* ditantalum nitride (P-3m1), substrate-free layer, 1.24 nm thick, parallel to the (10-10) plane, 14 atomic planes, both surfaces truncated at the Ta plane 0.89 Å above the next Ta plane, current in the [1-210] direction at 300 K: PBEsol + non-self-consistent spin-orbit coupling on rescaled r2SCAN geometries (remark: not checked against measurements; functionals differ widely on its moments) ballistic conductance per unit width at E − EF = -0.2 eV 9.26 G₀/nm, ballistic conductance per unit width at E − EF = -0.1 eV 9.15 G₀/nm, ballistic conductance per unit width at E − EF = +0.1 eV 8.85 G₀/nm, ballistic conductance per unit width at E − EF = +0.2 eV 8.81 G₀/nm
* monoclinic gallium oxide, Zn–Mg defect pair (ZnGa–MgGa), charge 0, spin 1, on the Ga site with 4 O at a mean 1.84 Å and the Ga site with 6 O at a mean 2.00 Å, about C1 symmetry, nucleus: O with 2 Ga at 1.90 to 2.06 Å and 1 Zn at 2.01 Å, 3.15 Å from the atom with the most spin: DD-PBE0 on HSE06 geometries (remark: the ground state is unsure) isotropic part of the ¹⁷O hyperfine tensor -33.7 MHz, anisotropic ¹⁷O hyperfine coupling constant b (A∥ = a + 2b) -57.9 MHz, ¹⁷O quadrupole coupling constant -10.4 MHz, Voronoi spin population of the atom 0.745 electrons
* a regular As-As bond near the interface of Al2O3 on As-terminated In0.5Ga0.5As(001), 1.2 Å into the In0.5Ga0.5As from interface 1, the upper As-terminated (001) face of In0.5Ga0.5As against Al2O3, total charge 0, reaction: among the atoms of As-As + NH3, a step that breaks As-Al, O-Al and N-H and forms As-H: r2SCAN + harmonic transition-state theory (remark: one path at one site in one model; a more direct path may be much lower; the products have a lower arrangement; only H's modes are counted; no tunnelling; not checked against measurements) kinetic isotope effect on the reverse rate constant, kH/kD, at 125 °C 2.2, kinetic isotope effect on the reverse rate constant, kH/kD, at 400 °C 1.8
* the reaction MoO2(acac)2* → MoO2(acac)* + acac* on Mo(110) precovered with 14.3 Zn per nm², 1.75 nm² cell, acac: acetylacetonate: r2SCAN+rVV10//rev-vdW-DF2 (remark: the same calculation in rev-vdW-DF2 missed its lab check on clean surfaces' barriers; DFT didn't follow the whole path; it binds differently on the clean surface) transition-state destabilisation relative to the clean surface, both energies referenced to the gas (positive = less stable) 5.25 eV
* N2H4 adsorbed on α-cristobalite SiO2(101) with 4.9 F per nm², coverage 0.61 per nm², intact: r2SCAN+rVV10 (remark: not checked against measurements) adsorption energy E_ads (negative = exothermic) -0.58 eV
* Si₄O₅N₂ layer on the (001) surface of silicon, Si atom (bonded to 2 N at 1.80 to 1.88 Å and 2 Si at 2.40 to 2.51 Å; 1.6 Å from the defect's centre; 1.5 Å into the amorphous Si4O5N2 from the interface) at an N vacancy (charge 0; spin moment 1 μB; 1.6 Å into the amorphous Si4O5N2 from the interface) in a stack: HSE06 (remark: one small model of the interface; the carrier is trapped on other atoms nearby) net charge on Si from ground-state IAO population analysis 0.72 e
* a single Ir adatom at an A step (with a square microfacet) of Hf(0001): transition-state theory on RPBE with PBEsol's prefactor (remark: the same calculation in r2SCAN+rVV10 missed its lab check on barriers; the program warned about an electronic state; the slab's magnetism may be an artefact) hop frequency per pathway along the bottom of the step at 25 °C 0.023 s⁻¹, hop frequency per pathway along the bottom of the step at 100 °C 15 s⁻¹, hop frequency per pathway along the bottom of the step at 250 °C 25000 s⁻¹, hop frequency per pathway along the bottom of the step at 400 °C 1.6e+06 s⁻¹
* amorphous In-Ga-Zn-O (In:Ga:Zn = 1:4:1), O atom (neighbours Ga at 1.82 Å (which has 4 O), Ga at 1.87 Å (4 O), Ga at 2.19 Å (5 O); 2.62 Å from the defect) at an O vacancy (charge +2; the missing O was bonded to 2 Ga and 1 Zn; nearest metals Ga at 1.6 Å, Ga at 2.4 Å, Zn at 2.7 Å, Ga at 3.0 Å and Ga at 3.5 Å): r2SCAN ΔSCF (remark: not checked against measurements; a learned potential made the glass; includes a lasting rearrangement of the glass; without the cell's charged background, about 0.2 eV higher per unit of positive charge) O 1s binding energy relative to the average for oxygen in the defect-free film 0.62 eV
* In adatom at a close-packed Rh(100) step: transition-state theory on RPBE with PBEsol's prefactor (remark: the same calculation in r2SCAN+rVV10 missed its lab check on barriers) per-path rate constant for interlayer hopping down the step at 25 °C 550 s⁻¹, per-path rate constant for interlayer hopping down the step at 100 °C 52000 s⁻¹, per-path rate constant for interlayer hopping down the step at 250 °C 9.1e+06 s⁻¹, per-path rate constant for interlayer hopping down the step at 400 °C 1.6e+08 s⁻¹
* Pt growth on Pt(111) by thermal ALD, half-cycle A: Pt(CH₃)₂(CO)₂, half-cycle B: NH₃, doses: 10 Pa for 2 s then 100 Pa for 10 s, with 5 s purges: a mean-field microkinetic model on optB88-vdW//rev-vdW-DF2 (worse than guessing on published processes) (remark: this model missed its lab check; the model has no sink for the precursor's carbon, so any that stays limits growth; no sign that the precursor is stable; saturation is unsure, as dense layers rebuild the surface) high-temperature end of the ALD window for a scan from 50 to 400 °C 400 °C
* aqueous cleavage of the Si-H bond of Si-H on the dimer of a nine-atom cage cut from Si(100) and capped with H (a cluster model of silicon) by acid hydrolysis with H3O⁺, direct mechanism with no adduct intermediate, 3 additional explicit waters, etchant concentration 1 mol/L: ωB97M-V/SMD//B3LYP-D4 (remark: this method missed its lab check; probably too high, as the hydronium must stay beside the bond) in vacuo electronic energy contribution to the free energy of activation at 25 °C 144.2 kJ/mol, implicit solvation contribution to the free energy barrier at 25 °C -20.0 kJ/mol, contribution of the zero-point energy change to the free energy of activation at 25 °C -4.6 kJ/mol, thermal enthalpy contribution to the Gibbs free energy of activation at 25 °C -1.7 kJ/mol, activation entropy term −TΔS‡ at 25 °C 57.4 kJ/mol
* InSb (F-43m) with Te on 3.12% of the Sb sites (4.5×10²⁰ cm⁻³), periodic array of neutral dopants, at the undoped r2SCAN+rVV10 lattice, no spin-orbit coupling: HSE06 on r2SCAN geometries (remark: not checked against measurements) VBM energy of the doped crystal relative to the pristine VBM, after alignment at the host cores -0.060 eV, unfolded weight at the valence band edge Ev 99 %, VBM weight on Te 1.5 %, ΔE_CBM (doped minus undoped, host cores aligned) -0.075 eV, remaining spectral weight at the bottom of the conduction band 99 %, Te character of the CBM 1.4 %